Simulation summary

Compound; Space group; Method; ΔH_f [eV/atom]
tetragonal AuCd2InSe4; No. 121; AM05; -0.35